Calculated properties

LaAuBi intermetallic (F-43m); r²SCAN; calculated E<sub>g</sub> 0.00 eV
Ti<sub>2</sub>VB<sub>2</sub>C<sub>2</sub> (R3m); r²SCAN; volume per atom 9.1 Å³ per atom